DFT results

With r2SCAN+SOC, we obtain for Zr2SeS [Pc] a ΔE_mix vs. I41md ZrS and I41md ZrSe of 24.58 meV atom⁻¹.
With PBEsol, we obtain for SSe3Zr4 [C2] a ΔE_mix vs. I41md ZrS and I41md ZrSe of 15.77 meV atom⁻¹.